First-principles data

Task: estimate the HSE06 on r2SCAN geometries result for α-Ga₂O₃ (R-3c) containing 2.6×10²¹ cm⁻³ substitutional Cl on O sites (4.17% site fraction) (neutral dopants in a periodic supercell, undoped r2SCAN lattice parameters, without SOC) (remark: not checked against measurements).
Answer: shift of the valence band edge on doping (aligned at the host's cores) -0.030 eV, spectral weight kept by the valence band edge 93 %, share of the valence band edge on Cl 4.2 %, shift of the conduction band edge on doping (aligned at the host's cores) -0.195 eV, spectral weight kept by the conduction band edge 97 % and share of the conduction band edge on Cl 1.9 %

Task: estimate the r²SCAN result for Zn2SnO4 (P4122) with Ta on 6.25% of the Sn sites (7.7×10²⁰ cm⁻³) (periodic array of neutral dopants, at the undoped r2SCAN lattice, no spin-orbit coupling) (remark: not checked against measurements).
Answer: shift of the valence band edge on doping (aligned at the host's cores) -0.032 eV, spectral weight kept by the valence band edge 97 %, share of the valence band edge on Ta 0.0 %, shift of the conduction band edge on doping (aligned at the host's cores) 0.036 eV, spectral weight kept by the conduction band edge 98 % and share of the conduction band edge on Ta 0.5 %